First-principles data

Q: What does PET-OMat corrected by r2SCAN give for ErFeF6 (Fm-3m)?
A: The difference between the largest and the smallest expansion along the cell's axes, from 300 K to 800 K, in dynamics under a potential corrected by DFT is 0.0 10⁻⁶/K.